Compound & Space group & Case & Theory & Remark & Result \\
\hline
VSi2 & P6222 & free-standing 0.63 nm thick (0001) film, 3 atomic layers & PBEsol on rescaled r2SCAN geometries & - & density of states at the Fermi level 0.685 states/(eV atom) \\
low quartz (SiO$_2$) & - & $\mathrm{C_{Si}}$-$\mathrm{C_{Si}}$ associate, charge +1, spin 1/2, about C1 symmetry, nucleus: Si with 4 O at 1.61 Å, 3.53 Å from the atom with the most spin & PBEsol on HSE06 geometries & the isotropic part lacks core polarization & isotropic ²⁹Si hyperfine parameter A$_{iso}$ 1.97 MHz; anisotropic ²⁹Si hyperfine constant b (A∥ = a + 2b) -0.53 MHz \\
missing O atom with S added, near the boundary of amorphous Al$_2$O$_3$ on amorphous InGaZnO$_4$ & - & 0.7 Å from interface 2 on the amorphous InGaZnO$_4$ side & HSE06 & one site in one model; shallow levels aren't counted; includes a wider rearrangement of the stack & stable charge state at the VBM of amorphous InGaZnO$_4$ 4 e; stable charge state at the CBM of amorphous InGaZnO$_4$ 0.00 e \\
near-interface Si dangling bond backed by three Si, SiO$_2$ on Si(001) & - & 0.7 Å into the Si from interface 2, total charge 0, reaction: Si• + H2 → Si-H + H & LC-ωPBE & one path at one site in one model; the released atom ends up bonded, not free; an end point may not be fully relaxed; more than one step, with one saddle converged; the path dips below its end; the same calculation in HSE06 missed its lab check & back-reaction barrier, E$_b$,rev 0.96 eV \\
free-standing α-Al$_2$O$_3$(11-20) thin film (corundum, R-3c, 6 cation layers) & - & indexing cell 4.8 Å × 4.8 Å × 13.0 Å, H$_2$O uptake of 1 per 36 Å² per side & r2SCAN+rVV10 & not checked against measurements & energy above the bulk α polymorph (corundum, R-3c) plus free H$_2$O at 0 K 259.2 meV per cation \\
YAl$_3$N$_4$ & Cm & $\mathrm{Ga_{Y}}$, alloy with ordered site occupancies & HSE06 & a charge may not be stable & ZPL position for electron capture by a center of charge +1 3.44 eV; reorganisation energy λ for electron capture by a centre of charge +1 0.87 eV; ⟨ħω⟩ (e⁻ capture, initial q = +1) 68 meV; Huang–Rhys factor (lower bound) for electron capture in the +1 charge state 12.9; classical electron capture barrier ΔE$_b$ (initial charge +1) 1.90 eV; PL band maximum ħω_max for radiative capture of a CBM electron in charge state +1 2.57 eV \\
amorphous oxide with a metal composition of In:Ga:Zn = 1:1:4 & - & O atom (bonded to 2 Ga and 2 Zn; 3.32 Å from the defect) at an O vacancy (charge 0; the missing O was bonded to 1 In, 1 Ga and 2 Zn; nearest metals Ga at 1.6 Å, Zn at 1.7 Å, In at 2.4 Å, Zn at 2.6 Å and Zn at 3.3 Å) & r2SCAN & not checked against measurements; a learned potential made the glass; with the core hole its sign may differ & initial-state chemical shift of the O 1s binding energy from its mean in the defect-free film 0.39 eV; ΔE$_B$(O 1s, initial state) with respect to the same site in the defect-free cell -0.17 eV \\
zincblende GaP & - & $\mathrm{Ru_{Ga}}$, total magnetic moment 1 μB for q = 0 and 2 μB for q = -1 & HSE06 + one-dimensional multiphonon theory & the spin is unsure; from an extrapolated curve; other routes probably dominate; such values missed their lab check badly, and real capture can be far faster & σ$_n$ (direct multiphonon, 300 K, q = 0) 6.3e-23 cm²; σ$_n$ (direct multiphonon, 450 K, q = 0) 2.8e-21 cm²; electron capture coefficient C$_n$ at 300 K by direct multiphonon capture, initial charge state 0 1.2e-15 cm³/s; E$_σ$ for electron capture near 300 K, initial charge state q = 0 0.24 eV \\
reaction of the silicon oxynitride model cluster Si(NH$_2$)$_2$(OH)-OSiH$_3$ with aqueous HF$_2$⁻ to break the Si–O bond & - & 1 M etchant, 3 more waters treated explicitly, associative channel & ωB97M-V/SMD//B3LYP-D4 & this method missed its lab check; the change with temperature is unreliable; probably overstates the barrier, as another protonated group would leave first & overall free-energy barrier ΔG‡ (80 °C, largest climb from the reactants or any earlier minimum) 72.7 kJ mol⁻¹; log₁₀(k$_{TST}$/s⁻¹) per bond (80 °C, [etchant] = 1 M) 2.1 \\
Cu & Fm-3m & free-standing 1.07 nm thick (100) film, 6 atomic layers, with 7.8 O atoms/nm² adsorbed in an ordered layer on the top face & r2SCAN & - & vertical distance of oxygen above the slab's uppermost atom 0.70 angstrom; d$_{min}$(O_ads–Cu) 1.92 angstrom \\
an isolated pair of neutral Sb and Cs atoms & - & lowest electronic state found, relative to the separate atoms & scalar-relativistic PBE0 & not checked against measurements & interatomic potential at 0.35 Å 10015.5 eV; interatomic potential at 0.4 Å 7019.6 eV; interatomic potential at 0.45 Å 5040.7 eV; interatomic potential at 0.5 Å 3719.2 eV; interatomic potential at 0.6 Å 2074.8 eV; interatomic potential at 0.7 Å 1239.5 eV \\
zincblende SiGe & - & $\mathrm{V_{Si}}$-$\mathrm{P_{Ge}}$ associate, an ordered alloy, charge -1, spin 1, about C3v symmetry, nucleus: Ge with 4 Si at 2.40 to 2.42 Å, 4.12 Å from the atom with the most spin, mean of 6 alike & DD-PBE0 on HSE06 geometries & the ground state is unsure & spin-up minus spin-down electron count in the atom's Voronoi cell 0.031 electrons \\